Calculated properties

HfSnSe2Te2 in No. 164 by rVV10 → density of states within about 0.4 eV of the Fermi energy 0.232 states/eV per atom
copper germanium telluride (Cu2GeTe3) in No. 1 by LDA → density of states within about 0.4 eV of the Fermi energy 0.290 states/eV per atom
CaCdCu4O6 in No. 25 by PBEsol → density of states within about 0.4 eV of the Fermi energy 0.290 states/eV per atom, formation energy referenced to the Pmmn phases of CaCu2O3 and CdCu2O3 1.644 meV atom⁻¹
Y3Ir2Pd in No. 65 by v2-sregTM → density of states within about 0.4 eV of the Fermi energy 0.463 states/eV per atom
Ca2RuGa in No. 160 by PBEsol → density of states within about 0.4 eV of the Fermi energy 0.672 states/eV per atom
Co6HfZrTiSi6 in No. 42 by r2SCAN+rVV10 → density of states within about 0.4 eV of the Fermi energy 0.495 states/eV per atom, formation energy referenced to the Fmmm phases of Co6HfZr2Si6 and Co6HfTi2Si6 2.134 meV atom⁻¹
Cu7Si in Fm-3m, Ge substituting for Si, 1 in 4 by HSEsol → density of states within about 0.4 eV of the Fermi energy 0.187 states/eV per atom
CaIn2SnBi2 in No. 26 by N12 → density of states within about 0.4 eV of the Fermi energy 0.442 states/eV per atom
LiCaSi2 in No. 62 by HSE06 → density of states within about 0.4 eV of the Fermi energy 0.226 states/eV per atom
Si7C5Ge2 in No. 44, neutral V_Si (site 3 of 4), 28-atom simulation cell by PBEsol → density of states within about 0.4 eV of the Fermi energy 0.127 states/eV per atom
Sc3Co2Zn3 in P-62m, neutral Zn vacancy, 24-atom cell by HISS → density of states within about 0.4 eV of the Fermi energy 0.497 states/eV per atom
Ti4TaNb3Te4 in No. 107 by rev-vdW-DF2 → density of states within about 0.4 eV of the Fermi energy 0.762 states/eV per atom, formation energy referenced to the P4/nmm phases of TiNbTe and TiTaTe -0.050 meV atom⁻¹
BaNi4O8 in No. 166 by PBEsol+SOC → density of states within about 0.4 eV of the Fermi energy 0.607 states/eV per atom, largest atomic spin magnetic moment 1.068 μB, largest orbital moment magnitude on any atom 0.081 μB
Sr2IrAuIn4 in No. 38, neutral In_Au, 32-atom simulation cell by rev-vdW-DF2 → density of states within about 0.4 eV of the Fermi energy 0.483 states/eV per atom
CaScS2 in No. 166 by LDA → density of states within about 0.4 eV of the Fermi energy 0.421 states/eV per atom
Pd5Zn6 in No. 12 by OFR2 → density of states within about 0.4 eV of the Fermi energy 0.310 states/eV per atom